Simulation summary

crystal  system  theory  remark  log₁₀ K_bind (25 °C)
the aqueous equilibrium [Cu(H2O)4]⁺ + I⁻ ⇌ [CuI(H2O)3] + H2O  -  DLPNO-CCSD(T)/CBS//B3LYP-D4 plus ωB97M-V/SMD solvation with no outer waters  the same calculation in ωB97M-V/SMD missed its lab check; the method's mean absolute error on like measurements is 9.5 log units  10.1
reaction [Cu(H₂O)₄]⁺ + C₃H₄N₂ ⇌ [Cu(C₃H₄N₂)(H₂O)₂]⁺ + 2 H₂O in water  ligand, in any protonation state: imidazole  ωB97M-V/SMD//B3LYP-D4 with 12 explicit outer waters plus a DLPNO-CCSD(T) correction found without them  the same calculation in ωB97M-V/SMD missed its lab check; the method's mean absolute error on like measurements is 2.3 log units; a structure keeps a stray imaginary mode  8.2
aqueous-phase conversion of [Ru(H₂O)₆]³⁺ to [Ru(C₄H₃O₄)(OH)(H₂O)₄]⁺ by uptake of C₄H₂O₄²⁻ and loss of H₂O  ligand, in any protonation state: maleate  ωB97M-V/C-PCM//B3LYP-D4 with no outer waters  the same calculation in ωB97M-V/SMD missed its lab check  42.6
anation of [Al(H₂O)₆]³⁺ by NO₃⁻ in aqueous medium to yield [Al(NO₃)(H₂O)₅]²⁺ and H₂O  ligand, in any protonation state: nitrate  r2SCAN-D4/SMD//B3LYP-D4 with no outer waters  the same calculation in ωB97M-V/SMD missed its lab check; the method's mean absolute error on like measurements is 8.8 log units  2.9